First-principles data

triclinic CuSc2S2Te2O14 (No. 2) by r2SCAN → density 4.172 g/cm³, mean distance to the nearest neighbour 1.716 Å, lattice constant a 5.258 Å, lattice constant b 7.735 Å, lattice constant c 8.098 Å, mean distance from Sc to its 8 nearest neighbours 2.346 Å
HfIr2Ga (Fmmm) by r2SCAN → density 16.86 g/cm³, mean distance to the nearest neighbour 2.746 Å, mean distance from Hf to its 12 nearest neighbours 2.818 Å
cubic PdHf6Sb (No. 200) by r2SCAN → density 13.10 g/cm³, mean distance to the nearest neighbour 2.778 Å, lattice constant a 5.482 Å, mean distance from Hf to its 14 nearest neighbours 3.186 Å
cubic Y4PoTe3 (No. 221) by r2SCAN → density 6.572 g/cm³, mean distance to the nearest neighbour 3.105 Å, lattice constant a 6.209 Å, mean distance from Po to its 6 nearest neighbours 3.105 Å, mean distance from Te to its 6 nearest neighbours 3.105 Å
Mo3PtSeS3Te4 (R3m) by r2SCAN → density 7.016 g/cm³, mean distance to the nearest neighbour 2.505 Å, lattice constant a 7.211 Å, lattice constant c 18.42 Å, mean distance from S to its 3 nearest neighbours 2.399 Å, mean distance from Se to its 3 nearest neighbours 2.473 Å
monoclinic GaIn4BAs6 (No. 6) by r2SCAN → density 5.527 g/cm³, mean distance to the nearest neighbour 2.417 Å, lattice constant a 7.173 Å, lattice constant b 4.106 Å, lattice constant c 10.10 Å, β of the conventional cell 90.91 °
monoclinic AgLa2As2S (No. 12) by HSE06 → density 6.231 g/cm³, mean distance to the nearest neighbour 2.659 Å, lattice constant a 15.90 Å, lattice constant b 4.660 Å, lattice constant c 10.84 Å, β of the conventional cell 131.1 °
orthorhombic IrCo3Ti2 (No. 31) by PBEsol → density 10.48 g/cm³, mean distance to the nearest neighbour 2.466 Å, lattice constant a 3.716 Å, lattice constant b 5.129 Å, lattice constant c 7.730 Å, mean distance from Ir to its 12 nearest neighbours 2.602 Å